crystal & system & method & result \\
\hline
second intermediate in the cleavage of the Sn–O bond of the SnO2 cluster model SnF3-OSn(OH)3 by HF2⁻ in aqueous solution & 3 further explicit waters, etchant at 1 mol/L, a path on which the metal first binds the new group; at this point: with the bond whole and a new group other than water on the metal & B3LYP-D4/C-PCM & Sn-O distance (bond to the leaving group) 2.082 Å \\
second transition state in the aqueous cleavage of the Sn-O bond of Sn(OH)3-OZn(OH)(H2O)2 (a cluster model of an oxide of In, Ga, Zn or Sn, such as IGZO or ITO) by oxalic acid & 3 further explicit waters, etchant at 1 mol/L, a path on which the metal first binds the new group; at this point: Sn-O forms & B3LYP-D4/C-PCM & Sn-O distance (bond to the leaving group) 2.030 Å; magnitude of the imaginary frequency 71 cm-1; Sn-O distance (forming bond) 2.873 Å; angle between the forming bond and the bond to the leaving group 73 degrees \\
second transition state in the aqueous cleavage of the Sn-O bond of Sn(OH)3-OSn(OH)3 (a cluster model of SnO2) by HO2⁻ (keeping its O-O bond) & 3 further explicit waters, etchant at 1 mol/L, a path on which the metal first binds the new group; at this point: H transfer & B3LYP-D4/C-PCM & Sn-O distance (bond to the leaving group) 2.152 Å; magnitude of the imaginary frequency 456 cm-1 \\
transition state of the aqueous hydrolytic cleavage of Sn-O in Sn(OH)3-OSn(OH)3 (SnO2 model cluster) & 6 further explicit waters, in pure water, hydrolysis; at this point: Sn-O breaks & B3LYP-D4/C-PCM & Sn-O distance (bond to the leaving group) 3.111 Å; magnitude of the imaginary frequency 99 cm-1 \\